Calculated properties

Formula, Symmetry, Theory, Result
HfPd3Ga2, P-3m1, r2SCAN, partial DOS of Hf 5d states at E_F per eV and Hf atom 0.78; partial DOS of Pd 4d states at E_F per eV and Pd atom 0.22; partial DOS of Ga 4s states at E_F per eV and Ga atom 0.051; partial DOS of Ga 4p states at E_F per eV and Ga atom 0.29
Mg3HfPt12, P4/mmm, r2SCAN, "plasma frequency 4.65 eV; v_F,rms 4.09 ×10⁵ m/s; product of resistivity and mean free path 10.3 ×10⁻¹⁶ Ω m²; minimum plasma frequency 3.83 eV; largest principal value of ω_p 5.01 eV; resistivity–mean free path product along the best axis 8.78 ×10⁻¹⁶ Ω m²"
NaLiRuO3, C2/m, r²SCAN shifted to the HSE06 gap, static refractive index n(0) 2.37; ε_∞ 5.64; refractive index at a wavelength of 589 nm 3.11; birefringence in the long-wavelength limit 0.634; 589 nm birefringence 1.848; photon energy at which the direct absorption coefficient reaches 1 μm⁻¹ 2.23 eV
ErNiP, P63/mmc, r2SCAN, principal EFG component V_zz at the Ni site 5.23 ×10²¹ V/m²; Ni-site field-gradient asymmetry parameter 0.00; abs(C_Q) for Ni 20.5 MHz; Ni NQR frequency ν_NQR (highest line) 10.2 MHz; principal EFG component V_zz at the P site -0.26 ×10²¹ V/m²; P-site field-gradient asymmetry parameter 0.00